Calculated properties

monoclinic HfO2 [P21/c], Al on Hf's site next to interstitial Cu, charge +1, spin 1/2, about C1 symmetry, nucleus: Hf with 7 O at 2.07 to 2.22 Å and 1 Cu at 2.69 Å, 2.69 Å from the atom with the most spin
functional: PBEsol on HSE06 geometries
remark: hardly checked against measurements for such a metal; the isotropic part lacks core polarization
A_iso(¹⁷⁷Hf): -4.55 MHz
dipolar ¹⁷⁷Hf hyperfine coupling constant T (A∥ = a_iso + 2T): -0.19 MHz

hafnium(IV) silicate [#141], hydrogen interstitial defect paired with a boron-on-silicon substitution, charge +1, spin 1/2, about C1 symmetry, nucleus: Hf with 8 O at 2.05 to 2.33 Å, 2.33 Å from the atom with the most spin
functional: PBEsol on HSE06 geometries
remark: the isotropic part lacks core polarization
A_iso(¹⁷⁷Hf): -7.90 MHz
dipolar ¹⁷⁷Hf hyperfine coupling constant T (A∥ = a_iso + 2T): -0.43 MHz